First-principles data

Task: estimate the r2SCAN meta-GGA result for Si substituting for Ni at the Σ5 (210)[001] symmetric tilt grain boundary in fluorite NiSi2 (substituting on the most compressed Ni site, one antisite atom per 1.30 nm²) (remark: not checked against measurements).
Answer: segregation energy from substitutional solution in the NiSi₂ bulk (negative when the solute is bound) -0.18 eV

Q: What does HSE06 (relaxed in HSE06) give for O vacancy in amorphous In–Ga–Zn–O with a cation ratio In:Ga:Zn of 2:3:1 (174-atom sample no. 4, Fermi level at the conduction band minimum, against ½O2) (remark: a learned potential made the glass; not checked against measurements; corrected for the glass's own relaxation)?
A: The formation energy of the most favorable site in the +2 charge state is 2.47 eV.

Task: estimate the RPBE ΔSCF on r2SCAN+rVV10 geometries result for a C atom (bonded to 2 H, N and C) of intact adsorbed BuNH2 on O-precovered Ru(0001) (0.25 ML, hcp sites, 2×2) (coverage 0.99 per nm²) (remark: not checked against measurements).
Answer: core-level C 1s binding-energy shift (relative to C bonded to 2 H, N and C in gaseous BuNH2, after adding the adsorbate-free surface's work function) -0.54 eV

Q: What does ωB97M-V//r2SCAN+rVV10 give for the ligand transfer F* + Hacac → acac* + HF, which hands acac to a top Si atom (originally bonded to 3 O and 1 F) on a-SiO₂ surface, F surface density 4.1 nm⁻² (1.45 nm² cell) (remark: r2SCAN+rVV10 missed its lab check on barriers; a higher saddle may lie on the way; one patch of a glass that a learned potential made)?
A: The activation barrier relative to the adsorbed state is 1.07 eV, the ΔETS (relative to the separated reactants) is 0.38 eV, the transition-state energy relative to the adsorbed products is 0.24 eV and the overall energy barrier, desorption included (largest energy rise from any state to any later state) is 1.07 eV.

Q: What does CCSD(T)//ωB97X-D3(BJ) give for the unimolecular decomposition of TiCl₂(NH₂)(g) to TiCl(NH₂)(g) and Cl(g) (remark: not checked against measurements)?
A: The bond strength (BDE, 0 K) is 4.95 eV.

Task: estimate the r2SCAN+rVV10 result for the reaction Si-Si + HF → Si-F + H-Si of one molecule with one Si-Si bond in silicon-rich hydrogenated amorphous silicon nitride (SiN:H) with 13% H (modelled as Si52N56H16) (at one 2.41 Å bond picked as typical, with the attacked Si bonded to 1 H, 2 N and 1 Si, and the leaving Si to 3 N and 1 Si at angles of 107°, 110° and 111° to the bond) (remark: this method missed its lab check on reaction energies; the glass is a bond-switching model).
Answer: ΔG of reaction at 25 °C, 1 bar per gas -0.52 eV, ΔG of reaction at 400 °C, 1 bar per gas 0.08 eV and ΔG of reaction at 900 °C, 1 bar per gas 0.85 eV

Q: What does rev-vdW-DF2 give for the surface reaction NO(ads) → N(ads) + O(ads) on Al-terminated θ-CuAl₂(001) (remark: this method missed its lab check; the saddle has no imaginary mode on a rigid slab; the surface itself rearranges)?
A: The Ea from the adsorbed reactant is 0.15 eV.

Task: estimate the transition-state theory on rev-vdW-DF2//r2SCAN+rVV10 result for the reaction N-H* + Ru(dmpd)2 → N-Ru(dmpd)* + Hdmpd (Ru(dmpd)2 = bis(2,4-dimethylpentadienyl)ruthenium) on (0001) surface of β-Si₃N₄ with 6.0 OH and 6.0 NH groups per square nanometre (1.50 nm² cell, gas at 10 Pa) (remark: this method missed its lab check on sticking probabilities; a higher saddle may lie on the way; the slab has a lower form; with estimated vibrations).
Answer: log10 k_fwd (k_fwd in s⁻¹, adsorbed reactant) at 250 °C -9.1

Task: estimate the GGA-PBEsol result for vacancy-mediated Ru diffusion on the Ni sublattice in MnP-type nickel monosilicide (path: the lowest for long-range travel along one line) (remark: a rival form or path lies close; not checked against measurements).
Answer: activation energy for migration under hydrostatic strain, volume change -1.5% 2.945 eV, activation energy for migration under hydrostatic strain, volume change +1.5% 2.863 eV, migration energy at -2% biaxial strain in the (001) plane 2.841 eV, migration energy at -1% strain under uniaxial stress along [100] 2.874 eV and migration energy at +1% strain under uniaxial stress along [100] 2.915 eV

Task: estimate the HSE06 hybrid DFT result for a Ge-on-In substitution (Ge_In) in bixbyite indium(III) oxide (Ia3̄, No. 206) (in its lowest form at each charge) (remark: not checked against measurements).
Answer: relaxation volume (charge state +1, electron reservoir at the VBM) -10.4 Å^3, defect relaxation volume in charge state +1 at EF = E_CBM -4.5 Å^3, dΔE_f/dε for (001) in-plane biaxial strain (positive in tension), q = +1, εF = 0 at the VBM 114 meV/%, dE_f/dε for uniaxial stress ∥ [110] (ε > 0 in tension, q = +1, EF = E_VBM, min. over orientations) 19 meV/% and maximum strain derivative of the defect formation energy over orientations, uniaxial tension along [110], charge state +1, Fermi level at the VBM 58 meV/%

Task: estimate the ωB97M-V//PBE0-D3(BJ) result for the gas-phase reaction BMe2(OiPr) → BMe2(OH) + propene (remark: not checked against measurements).
Answer: enthalpy of reaction at 298 K 62.9 kJ mol⁻¹, Gibbs free energy of reaction at 298 K and 1 bar 11 kJ mol⁻¹, Gibbs free energy of reaction at 500 K and 1 bar -25 kJ mol⁻¹ and Gibbs free energy of reaction at 700 K and 1 bar -60 kJ mol⁻¹

Task: estimate the PBEsol + Kubo-Greenwood result for randomly placed Ru vacancies in Ru2Al3 (I4/mmm) (12.0 per 100 lattice sites, or 30% of the Ru sites, atoms at rest, averaged over directions) (remark: not checked against measurements).
Answer: ρ_res 160 μΩ cm and residual resistivity per unit defect concentration 13 μΩ cm per % of sites

Task: estimate the ωB97M-V//ωB97X-D3(BJ) result for the reaction GaH(NH₃)⁺(g) → GaH(g) + NH₃⁺(g) (remark: not checked against measurements).
Answer: E_diss at 0 K 3.47 eV

Q: What does r2SCAN molecular dynamics give for the N recoil in disilicon dinitride oxide (sinoite structure, axes c < b < a, bonded to 3 Si, 200-atom cell at 0 K, kicked along [0.34 0.45 -1], 51° from pointing at a bonded neighbour, on a line that passes 1.3 Å from the Si atom 1.1 Å ahead) (remark: not checked against measurements)?
A: The stored energy E_stored of the relaxed displacement damage from a primary knock-on atom of 17.2 eV is 9.88 eV.

Task: estimate the HSE06-D3(BJ)//r2SCAN+rVV10 with a ωB97M-V cluster correction result for the reaction Cl(g) + H* → HCl(g) (abstraction by a radical) at a surface Si atom at a step's edge on H-passivated Si(001)-(2×1) with nonrebonded SB step edges (4.73 nm² cell) (remark: not checked against measurements; other bonds change too).
Answer: energy of reaction between isolated reactants and isolated products -1.00 eV, reaction energy excluding product desorption (separated reactants to adsorbed products) -1.19 eV and ΔE_des of the gaseous product 0.19 eV

Q: What does rev-vdW-DF2 give for the elementary step Sc(CH₃)Br₂* → ScBr₂* + CH₃* on Al₃Sc(111) with mixed Al/Sc termination?
A: The transition-state Sc–C bond length for the bond being broken is 3.07 Å, the absolute value of the transition-state imaginary frequency, frozen slab is 173 1/cm, the Bader charge on the adsorbate in the transition state (net) is -0.70 e and the ΔE_ZPE‡ for the forward reaction is -0.02 eV.

Q: What does RPA@PBEsol//r2SCAN+rVV10 give for acetic acid adsorbed on Si(100)-(2×1), with one OH and one H on each dimer, and every OH on the same side of the row (coverage 0.85 per nm², intact) (remark: not checked against measurements; at best metastable, as a reacted form is lower in r2SCAN+rVV10)?
A: The adsorption energy, defined as E(adsorbate/surface) − E(surface) − E(free adsorbate) is -0.62 eV.

Task: estimate the r2SCAN+rVV10 result for the tetragonal (P42/nmc) phase of ZrO₂ doped with Sr on 3.12% of cation sites, with 1.56% of the O sites vacant for charge compensation (clamped to the polar phase's (111) plane at -1% biaxial strain, in its own lowest orientation, one quasi-random Zr31SrO63 cell) (remark: not checked against measurements).
Answer: shortest lattice parameter of the pseudocubic cell 5.093 Å, intermediate pseudocubic lattice parameter 5.094 Å and long-axis lattice parameter of the pseudocubic cell 5.200 Å

Q: What does BEEF-vdW on rev-vdW-DF2 geometries give for an ordered monolayer of the phosphonic acid C10H6F17O3P (R-PO(OH)2 → RPO3H* + ½ H2, R = 1H,1H,2H,2H-perfluorodecyl) on pristine Mo(110) (remark: this kind of calculation missed its lab check)?
A: The surface density that minimises the energy per adsorbed molecule (2.38, 2.86 and 3.58 compared) is 3.58 molecules/nm².

Q: What does HSE06 hybrid DFT give for a-In-Ga-Zn-O (In:Ga:Zn = 1:1:2) containing an H_i defect (162-atom sample no. 8) (remark: a learned potential made the glass; not checked against measurements; the RPA puts such levels lower in energy)?
A: The (+1/-1) CTL below the CBM (minimum-energy site for each charge, hydridic H only at -1) is -0.75 eV and the depth of the thermodynamic transition level ε(+1/-1) below the CBM, using the most stable site for each charge is -0.32 eV.

Task: estimate the r2SCAN meta-GGA result for Ni interstitial in a-CaMgSi₂O₆ (charge +3, mean over cells' lowest sites) (remark: a learned potential made the glass; charge or spin leaves the guest in some cells).
Answer: QTAIM charge of Ni 1.48 e and total spin magnetic moment 2 μ_B

Task: estimate the ωB97M-V/SMD//B3LYP-D4 with 12 explicit outer waters result for the dissociation C₅H₁₁NO₂S ⇌ C₅H₁₀NO₂S⁻ + H⁺ in water (ligand, in any protonation state: L-methioninate) (remark: the method's mean absolute error on like measurements is 1.1 log units).
Answer: dissociation constant (pKa, 25 °C) 9.0 and standard Gibbs energy of reaction (ΔrG°) at 25 °C 51.3 kJ mol⁻¹

Task: estimate the ωB97M-V/SMD//B3LYP-D4 with 12 explicit outer waters and a learned potential's vibrations result for the aqueous conversion of [ZrCl3(OH)(H2O)2] (octahedral, singlet) to [ZrCl3(OH)(H2O)3] (pentagonal bipyramidal, singlet) (balanced by liquid water) (remark: not checked against measurements; unsure by about 10 kJ/mol).
Answer: ΔG⦵ at 25 °C 14.0 kJ mol⁻¹

Task: estimate the harmonic transition-state theory on r2SCAN+rVV10//rev-vdW-DF2 result for the transfer of N(CH₃)₂ from adsorbed Al(N(CH₃)₂)(Me-amd) onto the Al/Ni-terminated NiAl(110) surface to leave adsorbed Al(Me-amd) (Me-amd: N,N'-dimethylacetamidinate) (remark: the same calculation in rev-vdW-DF2 missed its lab check on barriers).
Answer: lg(k_fwd/s⁻¹) at 200 °C 2.0, lg(k_fwd/s⁻¹) at 300 °C 4.0, lg(k_fwd/s⁻¹) at 400 °C 5.4 and lg(k_rev/s⁻¹) at 300 °C, site-normalised, unit coverages 11.0